Calculated properties

RhCu5Au4 [P4/mmm] | r²SCAN | rhodium 4d occupation number per atom 8.4 | band center ε_4d − EF of occupied Rh states -2.27 eV | copper 3d occupation number per atom 9.8 | band center ε_3d − EF of occupied Cu states -2.54 eV | gold 5d occupation number per atom 9.7 | band center ε_5d − EF of occupied Au states -4.90 eV